Computed values

| Compound | Space group | System | Theory | Remark | Result |
|---|---|---|---|---|---|
| Al5P4Sb | I-4 | - | PET-OMat-S (machine-learned potential) | without LO-TO splitting | highest Γ-point phonon frequency 416 cm-1 |
| cubic MoLiCsO4 | - | - | RPBE | - | average volume per atom 23 Å3/atom |
| TiWSSe3 | P3m1 | (0001) plane strained biaxially by -4.5% | r2SCAN+rVV10 | - | computed electronic band gap 0.0 eV |
| Sn2Ge2SeTe3 | Pm | ε_[100] = -2.25%, uniaxial | HSE06@PBE | doubtful: the step to a band edge, which was taken from another method's bands, may not hold here | computed direct band gap 0.668 eV |
| GaAl3N4 | Pm | Pm order with 33% unlike pairs | DFT-PBE | - | average volume per atom 11 Å3/atom |
| PbSi3CGe3 | Pmm2 | - | DFT (LDA) | doubtful: it includes the strain energy of another functional's geometry | E_form 0.3 eV/atom |
| Pb2NbRuO6 | P4/mmm | -1.5% biaxial strain in the (001) plane | DFT-PBE | - | net magnetic moment μ 0.1 Bohr magnetons per atom |
| tantalum niobium nitride TaNb4N5 | R-3m | P = 16 GPa | DFT-PBEsol | - | cell length a 3.054 Å; lattice parameter c 37.34 Å; ρ 10.28 g cm⁻³; average distance from each atom to its closest neighbor 2.152 Å; shortest Ta–X distance (X in the first shell) 2.143 Å; largest Ta–ligand distance in the first coordination shell 2.143 Å |
| strontium lead ruthenium oxide SrPbRu2O6 | P4/mmm | - | SevenNet-0 (machine-learned potential) | - | compression modulus 156 GPa |
| ReSTe | P-3m1 | lattice fixed to that of WSTe | DFT (LDA) | - | density of electronic states g(E) within roughly 0.2 eV on either side of the Fermi level 0.679 states/eV per atom |
| VTiGe2Si2 | C2 | [010], [100] shear strain component = +1.2% | DFT-r2SCAN | - | computed electronic band gap 0.0 eV |
| calcium zirconium titanium oxide Ca2ZrTiO6 | P4/mmm | - | DFT-PBE | - | E_form -3.1 eV/atom |
| Si5Ge7 | C2 | - | GFN1-xTB (tight binding) | - | compression modulus 61 GPa |
| GaAlN2 | P3m1 | - | DFT-PBEsol | - | average volume per atom 11 Å3/atom |
| Cd3ZnSe4 | Cm | -2% biaxial strain in the (010) plane | GLLB-SC | - | electron effective mass m* 0.11 m_0 |
| WSe2 | - | sheet | HSEsol | - | electron affinity (EA) 3.5 eV |
| Mn2RbAsSe | I-4m2 | - | DFT-PBEsol | not the ground state | average volume per atom 27 Å3/atom |
| tungsten chromium oxide W2CrO9 | Cmmm | - | DFT-PBEsol | doubtful: it includes the strain energy of another functional's geometry | E_form -1.9 eV/atom |
| Li2Zn intermetallic | I4/mmm | - | DFT-PBE | - | computed electronic band gap 0.0 eV |
| lead vanadium sulfide PbVS3 | P6_3/mmc | - | DFT-HSE06 | - | net magnetic moment μ 0.2 Bohr magnetons per atom |
| hafnium zirconium vanadium nitride Hf2Zr3VN6 | C2 | uniaxially strained by +3% along [010], zero transverse strain | r2SCAN+SOC | - | density of electronic states g(E) within roughly 0.4 eV on either side of the Fermi level 0.359 states/eV per atom |
| Hf4S5Se2Te | Cm | - | PET-OMat-S (machine-learned potential) | - | average volume per atom 25 Å3/atom |
| MnPO3 | C2/m | - | rSCAN | - | net magnetic moment μ 0.0 Bohr magnetons per atom |
| alpha-Ti | P6_3/mmc | - | DFT-PBE | without LO-TO splitting | highest Γ-point phonon frequency 179 cm-1 |